Computed values

Task: estimate the GGA-PBEsol result for PuRhAl (space group P-62m) (remark: not the ground state).
Answer: crystal density 11.30 g/cm^3, nearest-neighbor distance averaged over all atoms 2.708 Å, cell length a 6.811 Å, c lattice constant 4.105 Å and average nearest-neighbor distance at the 12-coordinate Al site 2.937 Å

Task: estimate the GGA-PBEsol result for orthorhombic CaCoCu₄O₆ (calcium cobalt copper oxide) (space group Pmm2).
Answer: crystal density 5.785 g/cm^3, nearest-neighbor distance averaged over all atoms 1.951 Å, cell length a 3.896 Å, unit-cell parameter b 10.28 Å, c lattice constant 3.220 Å and average nearest-neighbor distance at the 6-coordinate Co site 2.093 Å

Task: estimate the HSE result for rhombohedral ordered Hg₀.₄Mg₀.₆Te (space group R3m).
Answer: crystal density 5.375 g/cm^3, nearest-neighbor distance averaged over all atoms 2.808 Å, cell length a 4.609 Å, c lattice constant 56.03 Å and average nearest-neighbor distance at the 4-coordinate Mg site 2.802 Å

Q: What does r²SCAN give for orthorhombic VTaS₄ (vanadium tantalum sulfide) (space group P2₁2₁2)?
A: The crystal density is 5.461 g/cm^3 and the nearest-neighbor distance averaged over all atoms is 2.310 Å.

Q: What does r²SCAN give for Hg3Ag (space group Pmm2)?
A: The crystal density is 13.32 g/cm^3, the nearest-neighbor distance averaged over all atoms is 3.030 Å, the cell length a is 3.264 Å, the unit-cell parameter b is 5.227 Å, the c lattice constant is 5.186 Å and the average nearest-neighbor distance at the 12-coordinate Hg site is 3.157 Å.

Task: estimate the HSE result for Cd2SnSe3S (space group Cc).
Answer: crystal density 4.979 g/cm^3, nearest-neighbor distance averaged over all atoms 2.507 Å, cell length a 12.29 Å, unit-cell parameter b 8.152 Å, c lattice constant 8.155 Å and conventional unit-cell parameter β 90.74 degrees

Q: What does r²SCAN give for hexagonal Zr₄InSiC₂ (space group P6̄m2)?
A: The crystal density is 6.374 g/cm^3, the nearest-neighbor distance averaged over all atoms is 2.480 Å, the cell length a is 3.348 Å, the c lattice constant is 14.28 Å and the average nearest-neighbor distance at the 12-coordinate In site is 3.259 Å.

Q: What does r²SCAN give for rhombohedral Pt₆In intermetallic (space group R3̄)?
A: The crystal density is 18.98 g/cm^3, the nearest-neighbor distance averaged over all atoms is 2.713 Å, the cell length a is 11.83 Å, the c lattice constant is 2.782 Å and the average nearest-neighbor distance at the 14-coordinate Pt site is 2.939 Å.

Q: What does r²SCAN give for rhombohedral LaCuS₃ (lanthanum copper sulfide) (space group R3̄c)?
A: The crystal density is 5.059 g/cm^3, the nearest-neighbor distance averaged over all atoms is 2.488 Å, the cell length a is 6.908 Å, the c lattice constant is 14.23 Å and the average nearest-neighbor distance at the 2-coordinate S site is 2.388 Å.

Q: What does r²SCAN give for trigonal Ga₃NAs₂ (space group P3m1)?
A: The crystal density is 5.480 g/cm^3, the nearest-neighbor distance averaged over all atoms is 2.206 Å, the cell length a is 3.758 Å, the c lattice constant is 18.48 Å and the average nearest-neighbor distance at the 4-coordinate As site is 2.387 Å.

Q: What does r2SCAN+rVV10 give for orthorhombic C₂P₂Te₃ (space group Pnma)?
A: The crystal density is 3.892 g/cm^3, the nearest-neighbor distance averaged over all atoms is 1.869 Å, the cell length a is 10.82 Å, the unit-cell parameter b is 15.04 Å, the c lattice constant is 4.916 Å and the P-site bond distance averaged over the first neighbor shell is 1.591 Å.

Task: estimate the GGA-PBEsol result for monoclinic Fe₃RhNi₈ intermetallic (space group C2/m).
Answer: crystal density 9.355 g/cm^3, nearest-neighbor distance averaged over all atoms 2.465 Å, cell length a 8.661 Å, unit-cell parameter b 4.974 Å, c lattice constant 6.098 Å and conventional unit-cell parameter β 90.43 degrees

Task: estimate the r²SCAN result for orthorhombic CaPd₆Bi intermetallic (space group Amm2).
Answer: crystal density 10.78 g/cm^3, nearest-neighbor distance averaged over all atoms 2.841 Å, cell length a 8.225 Å, unit-cell parameter b 5.755 Å and c lattice constant 17.33 Å

Task: estimate the GGA-PBEsol result for tetragonal PtCuO₄ (platinum copper oxide) (space group I4₁md).
Answer: crystal density 8.767 g/cm^3, nearest-neighbor distance averaged over all atoms 1.920 Å, cell length a 6.268 Å, c lattice constant 6.222 Å and average nearest-neighbor distance at the 6-coordinate Pt site 1.957 Å

Task: estimate the r²SCAN result for monoclinic Sc₆Si₂BC (space group C2/m).
Answer: crystal density 3.202 g/cm^3, nearest-neighbor distance averaged over all atoms 2.426 Å, cell length a 11.71 Å, unit-cell parameter b 3.487 Å, c lattice constant 8.863 Å and conventional unit-cell parameter β 90.98 degrees

Q: What does r²SCAN give for monoclinic Ti₃Nb₂Cr₂ intermetallic (space group C2/m)?
A: The crystal density is 6.615 g/cm^3, the nearest-neighbor distance averaged over all atoms is 2.616 Å, the cell length a is 10.04 Å, the unit-cell parameter b is 3.091 Å, the c lattice constant is 7.121 Å and the conventional unit-cell parameter β is 100.1 degrees.

Task: estimate the r²SCAN result for rhombohedral SnCN₂ (space group R3̄m).
Answer: crystal density 4.064 g/cm^3, nearest-neighbor distance averaged over all atoms 1.568 Å, cell length a 3.857 Å, c lattice constant 15.11 Å and average nearest-neighbor distance at the 6-coordinate Sn site 2.570 Å

Task: estimate the r²SCAN result for rhombohedral AlAgF₆ (aluminum silver fluoride) (space group R3̄).
Answer: crystal density 4.407 g/cm^3, nearest-neighbor distance averaged over all atoms 1.842 Å, cell length a 4.899 Å, c lattice constant 13.53 Å and average nearest-neighbor distance at the 6-coordinate Al site 1.807 Å

Task: estimate the HSE result for monoclinic Ag₂ZnSiS₂Te₂ (space group Cm).
Answer: crystal density 5.184 g/cm^3, nearest-neighbor distance averaged over all atoms 2.375 Å, cell length a 12.51 Å, unit-cell parameter b 8.033 Å, c lattice constant 8.015 Å and conventional unit-cell parameter β 90.88 degrees

Q: What does r²SCAN give for In8AlGaP6Bi4 (space group C2)?
A: The crystal density is 5.803 g/cm^3, the nearest-neighbor distance averaged over all atoms is 2.629 Å, the cell length a is 6.132 Å, the unit-cell parameter b is 31.01 Å, the c lattice constant is 6.132 Å and the conventional unit-cell parameter β is 90.54 degrees.

Task: estimate the HSE result for tetragonal Cd₂SeO (space group P4̄m2).
Answer: crystal density 6.193 g/cm^3, nearest-neighbor distance averaged over all atoms 2.384 Å, cell length a 4.110 Å, c lattice constant 10.15 Å and Cd-site bond distance averaged over the first neighbor shell 2.372 Å

Q: What does r²SCAN give for FeCo2Pt5 (space group Imma)?
A: The crystal density is 16.92 g/cm^3, the nearest-neighbor distance averaged over all atoms is 2.654 Å, the cell length a is 7.671 Å, the unit-cell parameter b is 7.676 Å and the c lattice constant is 7.660 Å.

Q: What does r²SCAN give for rhombohedral ordered Hg₀.₈Zn₀.₂Te (space group R3̄m)?
A: The crystal density is 9.122 g/cm^3, the nearest-neighbor distance averaged over all atoms is 2.992 Å, the cell length a is 4.245 Å, the c lattice constant is 52.69 Å and the average nearest-neighbor distance at the 6-coordinate Hg site is 3.047 Å.

Task: estimate the r²SCAN result for monoclinic MnFe₄Pt₂Ni intermetallic (space group Pm).
Answer: crystal density 11.46 g/cm^3, nearest-neighbor distance averaged over all atoms 2.581 Å, cell length a 5.363 Å, unit-cell parameter b 7.360 Å, c lattice constant 8.381 Å and conventional unit-cell parameter β 107.1 degrees